## hydroxylated α-Al2O3(1-102), with 4.1 terminal OH and 4.1 bridging OH per nm², surface O atom (bonded to H and Al, and to Al of the adsorbate; accepting an H bond from O; level with the adsorbate-free surface's top heavy atom) beside reacted AlMe3 (split into C2H6Al (on Al and O) and CH3 (on Al)), coverage 0.82 per nm²
r2SCAN+rVV10 results
remark: other products may be lower
d(O–H): 0.96 Å
d(O–Al): 1.87 Å
r(O_surf–Al_ads): 1.87 Å
accepted H-bond length (H···acceptor, O donor): 2.10 Å

## 4H-SiC (P63mc), interstitial Mo, 4H polytype, charge +3, spin 3/2, about C3v symmetry
DD-PBE0 on HSE06 geometries results
remark: the ground state is unsure
total carbon spin population: 1.14 electrons
total molybdenum spin population: 1.47 electrons
total silicon spin population: 0.40 electrons

## elementary step AlH(CH₃)₂* ⟶ AlH(CH₃)* + CH₃* on Al₃Ti(110) (Al termination) precovered with 3.6 N(CH₃)₂/nm², 1.4 nm² cell
rev-vdW-DF2 results
remark: this method missed its lab check on clean surfaces' barriers; the saddle has no imaginary mode on a rigid slab; the layer rearranges into a higher form than its reference, and a lower one may exist; any barrier to entering the layer is left out
apparent activation energy relative to the gas-phase reactant: -1.09 eV

## amorphous SiO₂ bearing 4.1 fluorine atoms per square nanometer, C atom (bonded to H, 2 C and Hf; one of 5 alike) of intact adsorbed HfCp(NMe2)3, coverage 0.69 per nm²
HSE06 ΔSCF on r2SCAN+rVV10 geometries results
remark: not checked against measurements; one small patch, and a learned potential made the glass; the surface is metastable, as it has a lower form
C 1s BE shift from gas-phase CpHf(NMe2)3 (reference atom: C bonded to H, 2 C and Hf): 0.51 eV